With RPBE ΔSCF on r2SCAN+rVV10 geometries, we obtain for an O atom (bonded to H and S; donating an H bond to O) of intact adsorbed MeSO3H on Mo(110) with one threefold-site O atom per two top-layer Mo atoms (2×1 periodicity) (coverage 0.89 per nm²) (remark: not checked against measurements; at best metastable, as a reacted form is lower) a core-level O 1s binding-energy shift (relative to O bonded to H and S in gaseous MeSO3H, after adding the adsorbate-free surface's work function) of -2.05 eV.
With HSE06 ΔSCF on r2SCAN geometries, we obtain for Pb on Zr's site in monoclinic ZrO2 (P21/c) (charge -2, atom: O with 2 Zr at 1.96 to 2.08 Å and 1 Pb at 2.29 Å, 2.3 Å from the defect) (remark: such values missed their lab check) a core-level O 1s binding-energy shift (relative to the same site in the perfect crystal) of -0.87 eV and a core-level O 1s binding-energy shift (relative to the mean over O's sites in the perfect crystal) of -1.12 eV.
Calculations on an O atom (in a molecule with no bond to the surface; bonded to C and Si; one of 4 alike) of intact adsorbed Si(OEt)4 on amorphous SiO₂ bearing 4.1 silicon-bound CH₃ groups per square nanometer (coverage 0.69 per nm²) with HSE06 ΔSCF on r2SCAN+rVV10 geometries (remark: not checked against measurements; one small patch, and a learned potential made the glass) yield a core-level O 1s binding-energy shift (relative to O bonded to C and Si in gaseous Si(OEt)4) of -0.81 eV.
With LAK ΔSCF on r2SCAN geometries, we obtain for an O atom (of a hydroxyl; neighbours In at 2.13 Å (which has 6 O), In at 2.13 Å (5 O); H at 0.972 Å; 0.97 Å from the defect) at interstitial H (charge +1; as a hydroxyl; nearest metals In at 2.6 Å, In at 2.7 Å, Zn at 2.8 Å, Zn at 3.0 Å and In at 3.1 Å) in amorphous InGaZnO4 of low density (5.53 g/cm³) (remark: a learned potential made the glass; without the cell's charged background, about 0.2 eV higher per unit of positive charge) a core-level O 1s binding-energy shift (relative to its element's mean in the defect-free film) of 2.09 eV.
Calculations on a pair made of an O self-interstitial and an interstitial H atom in A-type La₂O₃ (charge +1, on the O site with 6 La at 2.73 Å, atom: O with 1 O at 1.47 Å and 4 La at 2.46 to 3.13 Å, bonded to the defect's own O) with PBEsol ΔSCF on r2SCAN geometries (remark: such values missed their lab check) yield a core-level O 1s binding-energy shift (relative to the same site in the perfect crystal) of 2.91 eV and a core-level O 1s binding-energy shift (relative to the mean over O's sites in the perfect crystal) of 2.65 eV.
Calculations on an O atom (bonded to 2 Si at 1.63 to 1.65 Å with an angle of 157°; 4.6 Å from the defect's centre; 0.5 Å into the amorphous SiO2 from the interface) at a regular Si-Si bond with added 2 F (charge 0; 1.1 Å into the Si from the interface) in a stack of structural model 2 of SiO₂ on (001)-oriented Si with r2SCAN ΔSCF on HSE06 geometries (remark: atoms' shifts narrowly missed their lab check; one small model of the interface) yield a core-level O 1s binding-energy shift (relative to the mean line inside the amorphous SiO2 without the defect) of -0.91 eV.
With r2SCAN ΔSCF, we obtain for an O atom (neighbours Zn at 2.02 Å (which has 4 O), Zn at 2.02 Å (4 O), In at 2.08 Å (5 O), In at 2.10 Å (5 O); 2.67 Å from the defect) at an O vacancy (charge +2; the missing O was bonded to 4 In; nearest metals In at 2.0 Å, In at 2.3 Å, In at 2.4 Å, In at 2.4 Å and Ga at 3.3 Å) in amorphous InGaZnO_x (In/Ga/Zn molar ratio 3/1/2) (remark: not checked against measurements; a learned potential made the glass; includes a lasting rearrangement of the glass; without the cell's charged background, about 0.2 eV higher per unit of positive charge) a core-level O 1s binding-energy shift (relative to its element's mean in the defect-free film) of 0.82 eV.
With HSE06 ΔSCF on r2SCAN geometries, we obtain for Mo at the Zn position in wurtzite ZnO (P6₃mc) (charge +4, atom: O with 1 Mo at 1.81 Å and 2 Zn at 2.17 Å, 1.8 Å from the defect) (remark: such values missed their lab check) a core-level O 1s binding-energy shift (relative to the perfect crystal) of 3.19 eV.
With HSE06 ΔSCF on r2SCAN geometries, we obtain for a pair made of an O self-interstitial and S at the O position in monoclinic HfO₂ (P2₁/c) (charge -2, on the O site with 3 Hf at 2.04 to 2.14 Å, atom: O with 3 Hf at 2.10 to 2.18 Å, 4 O at 2.35 to 2.62 Å and 1 S at 2.70 Å, part of the defect) (remark: such values missed their lab check) a core-level O 1s binding-energy shift (relative to the mean over O's sites in the perfect crystal) of -1.50 eV.
With RPBE ΔSCF on r2SCAN+rVV10 geometries, we obtain for an O atom (bonded to Si and Ti of the surface) of adsorbed atomic O on clean C54 TiSi₂(001) surface (coverage 0.64 per nm²) (remark: not checked against measurements; the thin slab distorts; the surface is metastable, as it has a lower form) a core-level O 1s binding-energy shift (relative to O bonded to 2 H in gaseous H2O, after adding the adsorbate-free surface's work function) of -6.36 eV.
With LAK ΔSCF on r2SCAN geometries, we obtain for an O atom (neighbours Zn at 1.91 Å (which has 4 O), Zn at 2.06 Å (5 O), Zn at 2.08 Å (4 O), In at 2.15 Å (5 O)) in amorphous In-Zn oxide (In:Zn = 1:3) (defect-free, quenched sample 1) (remark: not checked against measurements; a learned potential made the glass) a core-level O 1s binding-energy shift (relative to its element's mean in the defect-free film) of -0.30 eV.
With LAK ΔSCF on r2SCAN geometries, we obtain for an O atom (neighbours Zn at 1.93 Å (which has 4 O), Zn at 2.00 Å (4 O), Zn at 2.17 Å (4 O), In at 2.23 Å (4 O); 2.59 Å from the defect) at interstitial H (charge -1; as H on metal; nearest metals Zn at 1.6 Å, In at 1.9 Å, Zn at 2.7 Å, Zn at 2.8 Å and Zn at 2.8 Å) in amorphous ternary oxide containing indium and zinc in a mole ratio of 1 to 2 (remark: not checked against measurements; a learned potential made the glass; the structure isn't a minimum in HSE06; usually not the lowest form at this charge; without the cell's charged background, about 0.2 eV higher per unit of positive charge) a core-level O 1s binding-energy shift (relative to its element's mean in the defect-free film) of 0.22 eV.
Calculations on an O atom (of a hydroxyl; neighbours Ga at 1.87 Å (which has 4 O), Zn at 1.96 Å (4 O); H at 0.999 Å; 1.0 Å from the defect) at interstitial H (charge -1; as a hydroxyl; nearest metals Ga at 2.4 Å, Zn at 2.6 Å, Zn at 2.8 Å, In at 2.9 Å and Ga at 3.0 Å) in amorphous In-Ga-Zn oxide (In:Ga:Zn = 4:2:3) with LAK ΔSCF on r2SCAN geometries (remark: a learned potential made the glass; metals trap two of the electrons, and in HSE06 such forms are almost never as stable as charge +1; without the cell's charged background, about 0.2 eV higher per unit of positive charge) yield a core-level O 1s binding-energy shift (relative to its element's mean in the defect-free film) of 1.99 eV.
Calculations on an O atom (of a hydroxyl; neighbours Zn at 2.03 Å (which has 4 O), In at 2.29 Å (5 O); H at 0.988 Å; 0.99 Å from the defect) at interstitial H (charge -1; as a hydroxyl; nearest metals In at 2.6 Å, Zn at 2.6 Å, In at 2.7 Å, Zn at 2.7 Å and In at 2.8 Å) in amorphous InGaZnO_x (In/Ga/Zn molar ratio 5/1/6) with r2SCAN ΔSCF (remark: a learned potential made the glass; the structure isn't a minimum in HSE06; it may ionize in a larger cell; metals trap two of the electrons, and in HSE06 such forms are almost never as stable as charge +1; without the cell's charged background, about 0.2 eV higher per unit of positive charge) yield a core-level O 1s binding-energy shift (relative to its element's mean in the defect-free film) of 0.50 eV.
With LAK ΔSCF on r2SCAN geometries, we obtain for an O atom (neighbours Ga at 1.81 Å (which has 4 O), Zn at 1.92 Å (4 O), Zn at 1.94 Å (4 O)) in amorphous ternary oxide containing gallium and zinc in a mole ratio of 1 to 2 (defect-free, quenched sample 1) (remark: not checked against measurements; a learned potential made the glass) a core-level O 1s binding-energy shift (relative to its element's mean in the defect-free film) of -0.79 eV.
Calculations on an O atom (bonded to 2 Ta at 1.93 to 2.17 Å and 1 Ti at 2.21 Å; 2.2 Å into the amorphous Ta2O5 from the electrode's outer plane) in a stack of TiN(001)/a-Ta₂O₅/TiN(001) stack with LAK ΔSCF on r2SCAN geometries (remark: atoms' shifts narrowly missed their lab check; one small model of the interface; the shift's zero is unsure by a few tenths of an eV) yield a core-level O 1s binding-energy shift (relative to the mean line 3 to 5.5 Å from the metal in the amorphous Ta2O5) of 0.08 eV.
Calculations on an O atom (bonded to 2 Hf at 1.97 to 1.98 Å with an angle of 133°; 2.2 Å into the amorphous HfO2 from the interface) in a stack of HfO₂ (amorphous) on MoS₂ (monolayer) with r2SCAN ΔSCF on HSE06+D3(BJ) geometries (remark: atoms' shifts narrowly missed their lab check; one small model of the interface) yield a core-level O 1s binding-energy shift (relative to the mean line inside the amorphous HfO2) of -0.86 eV.
With r2SCAN ΔSCF, we obtain for Bi at the In position in bixbyite In₂O₃ (charge 0, on the In site with 6 O at 2.13 to 2.23 Å, atom: O with 3 In at 2.13 to 2.23 Å and 1 Bi at 2.33 Å, 2.3 Å from the defect) (remark: such values missed their lab check) a core-level O 1s binding-energy shift (relative to the perfect crystal) of -0.11 eV, an initial-state part of the O 1s shift (relative to the perfect crystal) of 0.09 eV and a final-state (screening) part of the O 1s shift (relative to the perfect crystal) of -0.20 eV.
Calculations on an O atom (bonded to 1 Si at 1.63 Å and 2 Al at 1.78 to 2.00 Å; bonded to the added Si; 3.3 Å into the amorphous Al2O3 from the electrode's outer plane) at Si on Al's site (2.9 Å into the amorphous Al2O3 from the electrode's outer plane) in a stack of amorphous Al2O3 between Mo(110) electrodes with 6.2 more O per nm² with r2SCAN ΔSCF (remark: atoms' shifts narrowly missed their lab check; one small model of the interface; the stack has a lower, rebuilt form; includes a wider rearrangement of the stack; the shift's zero is unsure by a few tenths of an eV) yield a core-level O 1s binding-energy shift (relative to the mean line 3 to 5.5 Å from the metal in the amorphous Al2O3 without the defect) of 1.35 eV.
Calculations on an O atom (bonded to 1 Si at 1.64 Å and 2 Hf at 2.19 to 2.22 Å; 4.5 Å from the defect's centre; 0.9 Å into the amorphous HfO2 from the interface) at an O vacancy (charge 0; 3.1 Å into the amorphous SiO2 from the interface) in a stack of amorphous SiO₂ capped with amorphous HfO₂ with PBEsol ΔSCF on HSE06 geometries (remark: atoms' shifts narrowly missed their lab check; one small model of the interface) yield a core-level O 1s binding-energy shift (relative to the mean line inside the amorphous HfO2 without the defect) of 0.83 eV, an initial-state part of the O 1s shift (relative to the mean line inside the amorphous HfO2 without the defect) of 0.29 eV and a final-state (screening) part of the O 1s shift (relative to the mean line inside the amorphous HfO2 without the defect) of 0.54 eV.
Calculations on an O atom (of a hydroxyl; neighbours Ga at 1.89 Å (which has 5 O), In at 2.18 Å (5 O); H at 0.976 Å; 0.98 Å from the defect) at interstitial H (charge -1; as a hydroxyl; nearest metals Zn at 2.3 Å, Ga at 2.4 Å, In at 2.6 Å, In at 2.6 Å and In at 2.9 Å) in amorphous InGaZnO_x (In/Ga/Zn molar ratio 10/1/1) with LAK ΔSCF on r2SCAN geometries (remark: a learned potential made the glass; it may ionize in a larger cell; metals trap two of the electrons, and in HSE06 such forms are almost never as stable as charge +1; includes a lasting rearrangement of the glass; without the cell's charged background, about 0.2 eV higher per unit of positive charge) yield a core-level O 1s binding-energy shift (relative to its element's mean in the defect-free film) of 1.96 eV.
With HSE06 ΔSCF on r2SCAN geometries, we obtain for an O atom (neighbours Zn at 2.02 Å (which has 4 O), In at 2.15 Å (5 O), In at 2.15 Å (6 O), In at 2.17 Å (5 O)) in amorphous InGaZnO_x (In/Ga/Zn molar ratio 1/1/2) (defect-free, quenched sample 2) (remark: not checked against measurements; a learned potential made the glass) a core-level O 1s binding-energy shift (relative to its element's mean in the defect-free film) of 0.22 eV.
Calculations on the O atom (of those within 4 Å) whose 1s level changes most at an O vacancy (charge 0) in amorphous In-Ga-Zn oxide (In:Ga:Zn = 1:3:6) with LAK ΔSCF on r2SCAN geometries (remark: not checked against measurements; a learned potential made the glass; some sites may ionize in a larger cell; some sites include a lasting rearrangement of the glass) yield a core-level O 1s binding-energy shift (relative to its element's mean in the defect-free film, mean over 17 sites) of -0.03 eV, a core-level O 1s binding-energy shift (relative to its element's mean in the defect-free film, lowest of 17 sites) of -0.74 eV, a core-level O 1s binding-energy shift (relative to its element's mean in the defect-free film, highest of 17 sites) of 1.29 eV, a scatter (1σ) of the core-level O 1s binding-energy shift (over 17 sites) of 0.50 eV, a core-level O 1s binding-energy shift (relative to its element's mean in the defect-free film, mean over the 3 sites where it's bonded to 2 Ga and 1 Zn) of 0.10 eV and a core-level O 1s binding-energy shift (relative to its element's mean in the defect-free film, mean over the 6 sites where it's bonded to 1 Ga and 3 Zn) of 0.14 eV.
With HSE06 ΔSCF on r2SCAN geometries, we obtain for a pair made of C at the O position and C at the Al position in sapphire (Al₂O₃) (charge -1, atom: O with 1 C at 1.46 Å and 3 Al at 1.98 to 2.09 Å, 1.5 Å from the defect) (remark: such values missed their lab check) a core-level O 1s binding-energy shift (relative to the perfect crystal) of 0.81 eV.
Calculations on an O atom (in OH; bonded to H, and to Si of the surface; accepting an H bond from N) of reacted H2O (split into OH (on Si) and H (on N)) on amorphous Si3N4 with 4.3 F and 4.3 NH per nm² (coverage 0.86 per nm²) with PBEsol ΔSCF on r2SCAN+rVV10 geometries (remark: not checked against measurements; one small patch, and a learned potential made the glass; the surface is metastable, as it has a lower form; other products may be lower) yield a core-level O 1s binding-energy shift (relative to O bonded to 2 H in gaseous H2O) of -1.30 eV.
Calculations on an O atom (bonded to 1 Si at 1.67 Å and 2 Ga at 1.88 to 1.99 Å; 0.4 Å into the amorphous SiO2 from the interface) in a stack of β-Ga₂O₃(010) capped with amorphous SiO₂ with PBEsol ΔSCF on HSE06 geometries (remark: atoms' shifts narrowly missed their lab check; one small model of the interface; includes this model's interface dipole) yield a core-level O 1s binding-energy shift (relative to the mean line inside the β-Ga2O3) of 0.87 eV, an initial-state part of the O 1s shift (relative to the mean line inside the β-Ga2O3) of 0.31 eV and a final-state (screening) part of the O 1s shift (relative to the mean line inside the β-Ga2O3) of 0.56 eV.
With r2SCAN ΔSCF, we obtain for an O atom (of a hydroxyl; neighbours Zn at 1.96 Å (which has 3 O), Ga at 1.96 Å (5 O), Zn at 2.24 Å (5 O); H at 1.004 Å; 1.0 Å from the defect) at interstitial H (charge -1; as a hydroxyl; nearest metals Ga at 2.4 Å, Zn at 2.4 Å, Zn at 2.6 Å, Zn at 2.7 Å and Zn at 2.9 Å) in amorphous InGaZnO_x (In/Ga/Zn molar ratio 2/1/2) (remark: a learned potential made the glass; metals trap two of the electrons, and in HSE06 such forms are almost never as stable as charge +1; includes a lasting rearrangement of the glass; without the cell's charged background, about 0.2 eV higher per unit of positive charge) a core-level O 1s binding-energy shift (relative to its element's mean in the defect-free film) of 0.70 eV.
With r2SCAN ΔSCF, we obtain for an O atom (neighbours Ga at 1.81 Å (which has 3 O), Ga at 1.88 Å (5 O), In at 2.12 Å (5 O); 2.1 Å from the defect) at an O vacancy holding one H (charge -1; as H on metal; the missing O was bonded to 1 In, 2 Ga and 1 Zn; nearest metals Ga at 1.3 Å, In at 1.7 Å, Zn at 2.7 Å, Ga at 3.1 Å and Zn at 3.3 Å) in amorphous In-Ga-Zn oxide (In:Ga:Zn = 2:1:3) (remark: not checked against measurements; a learned potential made the glass; metals trap two of the electrons, and in HSE06 such forms are almost never as stable as charge +1; without the cell's charged background, about 0.2 eV higher per unit of positive charge) a core-level O 1s binding-energy shift (relative to its element's mean in the defect-free film) of -0.18 eV.
With HSE06 ΔSCF on r2SCAN geometries, we obtain for an O atom (neighbours Zn at 1.95 Å (which has 4 O), In at 2.03 Å (6 O), In at 2.06 Å (5 O); 2.58 Å from the defect) at interstitial H (charge -1; as H on metal; nearest metals Ga at 1.6 Å, In at 2.1 Å, Ga at 2.9 Å, Ga at 3.3 Å and Ga at 3.7 Å) in amorphous InGaZnO_x (In/Ga/Zn molar ratio 2/1/1) (remark: not checked against measurements; a learned potential made the glass; usually not the lowest form at this charge; includes a lasting rearrangement of the glass; without the cell's charged background, about 0.2 eV higher per unit of positive charge) a core-level O 1s binding-energy shift (relative to its element's mean in the defect-free film) of -0.55 eV.
With LAK ΔSCF on r2SCAN geometries, we obtain for an O atom (of a hydroxyl; neighbours Zn at 1.98 Å (which has 5 O), Zn at 1.99 Å (4 O); H at 0.973 Å; 0.97 Å from the defect) at interstitial H (charge -1; as a hydroxyl; nearest metals Zn at 2.2 Å, Zn at 2.4 Å, Zn at 2.4 Å, Ga at 2.6 Å and In at 2.9 Å) in amorphous InGaZnO_x (In/Ga/Zn molar ratio 1/1/4) (remark: a learned potential made the glass; it may ionize in a larger cell; metals trap two of the electrons, and in HSE06 such forms are almost never as stable as charge +1; without the cell's charged background, about 0.2 eV higher per unit of positive charge) a core-level O 1s binding-energy shift (relative to its element's mean in the defect-free film) of 1.02 eV.
Calculations on an O atom (bonded to 1 H at 1.07 Å and 3 Ga at 1.92 to 2.09 Å; bonded to the added H; 3.7 Å into the β-Ga2O3 from the interface) at an O vacancy with added H (charge +3; 4.6 Å into the β-Ga2O3 from the interface) in a stack of β-Ga₂O₃(2̄01) capped with amorphous Al₂O₃ with PBEsol ΔSCF on HSE06 geometries (remark: atoms' shifts narrowly missed their lab check; one small model of the interface; the glass has partly ordered; includes a wider rearrangement of the stack; atoms move off their sites; the passivant doesn't stay bonded at the defect) yield a core-level O 1s binding-energy shift (relative to the mean line inside the β-Ga2O3 without the defect) of 2.29 eV, an initial-state part of the O 1s shift (relative to the mean line inside the β-Ga2O3 without the defect) of 1.89 eV and a final-state (screening) part of the O 1s shift (relative to the mean line inside the β-Ga2O3 without the defect) of 0.40 eV.
Calculations on an O atom (of a hydroxyl; neighbours Ga at 1.86 Å (which has 4 O), Ga at 2.18 Å (5 O); H at 0.990 Å; 0.99 Å from the defect) at interstitial H (charge -1; as a hydroxyl; nearest metals Ga at 2.5 Å, Ga at 2.6 Å, Ga at 2.6 Å, In at 2.9 Å and In at 2.9 Å) in amorphous InGaZnO_x (In/Ga/Zn molar ratio 2/3/1) with LAK ΔSCF on r2SCAN geometries (remark: a learned potential made the glass; it may ionize in a larger cell; metals trap two of the electrons, and in HSE06 such forms are almost never as stable as charge +1; without the cell's charged background, about 0.2 eV higher per unit of positive charge) yield a core-level O 1s binding-energy shift (relative to its element's mean in the defect-free film) of 0.83 eV.